First-principles data

[rev-vdW-DF2] reaction Ti(N(CH3)2)Cl2* → Ti(N(CH3)2)Cl* + Cl* on Al-terminated γ-TiAl(110): Ti-Cl bond length in the transition state (breaking bond) = 3.29 Å, absolute value of the transition-state imaginary frequency, frozen slab = 62 cm⁻¹, net Bader charge of the adsorbate at the transition state = -1.32 e, zero-point energy correction to the forward activation energy = -0.04 eV
[rev-vdW-DF2] formation of TiCpCl2* + AlH(CH₃)₂Cl* from TiCpCl3* + AlH(CH₃)₂* on the Al-terminated Al₃Ti(110) slab: Ti-Cl bond length in the transition state (breaking bond) = 3.09 Å, Cl-Al separation at the saddle point for the nascent bond = 3.38 Å, absolute value of the transition-state imaginary frequency, frozen slab = 52 cm⁻¹, net Bader charge of the adsorbate at the transition state = -2.05 e, zero-point energy correction to the forward activation energy = 0.00 eV
[rev-vdW-DF2] surface reaction TiCl₄_ads → TiCl₃_ads + Cl_ads on C54-type TiSi₂(131) terminated by both Si and Ti atoms (axis convention a < b < c) (remark: the saddle has no imaginary mode on a rigid slab; it probably has a faster way to split): Ti-Cl bond length in the transition state (breaking bond) = 3.65 Å, net Bader charge of the adsorbate at the transition state = -0.89 e, zero-point energy correction to the forward activation energy = 0.00 eV
[rev-vdW-DF2] Ti(NH₃)Cl(ads) → Ti(NH₃)(ads) + Cl(ads) on TiN(100) with mixed N/Ti termination: Ti-Cl bond length in the transition state (breaking bond) = 4.22 Å, absolute value of the transition-state imaginary frequency, frozen slab = 18 cm⁻¹, net Bader charge of the adsorbate at the transition state = 0.11 e, zero-point energy correction to the forward activation energy = -0.01 eV
[rev-vdW-DF2] bond scission in TiCl₂* yielding TiCl* + Cl* on Si-terminated TiSi(210) (axes chosen so that b < c < a): Ti-Cl bond length in the transition state (breaking bond) = 3.78 Å, absolute value of the transition-state imaginary frequency, frozen slab = 24 cm⁻¹, net Bader charge of the adsorbate at the transition state = -0.31 e, zero-point energy correction to the forward activation energy = -0.02 eV